Crystal & Symmetry & Theory & Computed smallest direct gap [eV] \\
\hline
Cs2YAgCl6 & Fm-3m & GGA-PBEsol & 4.043 \\